the gas-phase dissociation SnMe2F2⁻ → SnMe2F + F⁻ by ωB97M-V//ωB97X-D3(BJ) (remark: not checked against measurements) => dissociation energy at 0 K 2.45 eV
amorphous form of InGaZnO4, O atom (bonded to 2 In and 2 Zn; 3.35 Å from the defect) at interstitial H (charge -1; as a hydroxyl; nearest metals Ga at 2.4 Å, Ga at 2.4 Å, Zn at 2.6 Å, Zn at 3.1 Å and Zn at 3.1 Å) by LAK on r2SCAN geometries (remark: such values missed their lab check; a learned potential made the glass; metals trap two of the electrons, and in HSE06 such forms are almost never as stable as charge +1; includes a lasting rearrangement of the glass) => quadrupole coupling C_Q of ¹⁷O -3.50 MHz
formation of V(NH2NH)(OH)Cl3 from VOCl3 and N2H4 via gas-phase addition by PBE0-D3(BJ)//ωB97X-D3(BJ) (remark: not checked against measurements) => activation enthalpy at 298 K (from separated reactants, singlet path) 74.8 kJ/mol
an interstitial H2 molecule in amorphous In-Ga-Zn oxide (In:Ga:Zn = 1:4:1), Fermi level at the conduction band minimum, against H2 gas by DD-PBE0 (remark: a learned potential made the glass; not checked against measurements) => standard deviation over sites beside voids of the formation energy (charge 0, where H2 stays whole) 0.08 eV
tetragonal Ru2Al3 (I4/mmm), Al_Ru defect by PBEsol + dilute-defect thermodynamics with r2SCAN vibrations (remark: not checked against measurements; uses lower magnetic states in which it wasn't relaxed) => log10 of the equilibrium concentration per lattice site at 400 °C (stoichiometric crystal) -14.1, log10 of the equilibrium concentration per lattice site at 400 °C (0.2 at.% excess Al) -2.7, log10 of the equilibrium concentration per lattice site at 400 °C (0.2 at.% excess Ru) -25.4
amorphous In-Ga-Zn oxide (In:Ga:Zn = 3:2:1), O atom (of a hydroxyl; neighbours Ga at 1.90 Å (which has 4 O), In at 2.21 Å (6 O); H at 0.976 Å; 0.98 Å from the defect) at interstitial H (charge +1; as a hydroxyl; nearest metals Ga at 2.4 Å, Ga at 2.7 Å, In at 2.8 Å, Ga at 3.1 Å and Ga at 3.4 Å) by HSE06 ΔSCF on r2SCAN geometries (remark: a learned potential made the glass; without the cell's charged background, about 0.2 eV higher per unit of positive charge) => core-level O 1s binding-energy shift (relative to its element's mean in the defect-free film) 1.73 eV
clean TiN(100) surface, Cl atom (bonded to Ti of the surface) of reacted SiCl4 (split into Cl3Si (on Ti) and Cl (on Ti)), surface coverage 0.86 nm⁻² by RPBE ΔSCF on r2SCAN+rVV10 geometries (remark: not checked against measurements; other products may be lower) => core-level Cl 2p3/2 binding-energy shift (relative to Cl bonded to Si in gaseous SiCl4, after adding the adsorbate-free surface's work function) -6.04 eV
Ru(0001), with a quarter layer of O in hcp hollows (2×2), N atom (bonded to 2 C and Zr, and to Ru of the surface) of intact adsorbed ZrCp(NMe2)3, coverage 0.99 per nm² by RPBE ΔSCF on r2SCAN+rVV10 geometries (remark: not checked against measurements) => core-level N 1s binding-energy shift (relative to N bonded to 2 C and Zr in gaseous ZrCp(NMe2)3, after adding the adsorbate-free surface's work function) 0.21 eV
(101) surface of α-cristobalite SiO2 with a single-silanol density of 4.9 nm⁻², etch step (*NH)(*O)2SiF + HF(g) + NH3(g) → (*NH)(*O)SiF2 + *OH + NH3(g) (HF breaking the Si-O back bond, with NH3 as the proton's relay; NH in place of one of the site's O neighbours), 1.63 nm² surface cell by RPBE//r2SCAN+rVV10 (remark: r2SCAN+rVV10 missed its lab check on barriers; a barrierless path may exist; the saddle may be that of another motion) => transition-state energy (relative to the separated reactants) 0.43 eV, reverse barrier (from an intermediate) 0.00 eV
In-Ga-Zn oxide (amorphous, 3:1:1 metal atomic ratio), In atom (bonded to 6 O; 3.89 Å from the defect) at an O vacancy holding one H (charge -1; as H on metal; the missing O was bonded to 3 In and 1 Ga; nearest metals Ga at 1.4 Å, In at 2.0 Å, In at 2.5 Å, In at 3.6 Å and Ga at 3.9 Å) by LAK on r2SCAN geometries (remark: such values missed their lab check, which had only other elements; a learned potential made the glass; metals trap two of the electrons, and in HSE06 such forms are almost never as stable as charge +1) => quadrupole coupling C_Q of ¹¹⁵In 161 MHz
clean Cu(111), O atom (bonded to 3 Cu of the surface) of the adsorbed product of the step RuO4 → RuO3* + O*, surface coverage 1.14 nm⁻² by r2SCAN+rVV10 (remark: the product may have lower forms) => shortest bond length O-Cu (to the surface) 1.86 Å, longest bond length O-Cu (to the surface) 1.87 Å, height above the adsorbate-free surface's top heavy atom 1.2 Å
gaseous GeH3F⁻, doublet, anion of: fluorogermane by ωB97X-D3(BJ) (remark: the ion is at best metastable) => Hirshfeld charge on the Ge atom -0.11 e, least positive Hirshfeld charge on one H atom -0.18 e, most positive Hirshfeld charge on one H atom -0.14 e, Hirshfeld charge on the F atom -0.43 e, Hirshfeld spin population on the Ge atom 0.66, lowest Hirshfeld spin population on one H atom 0.02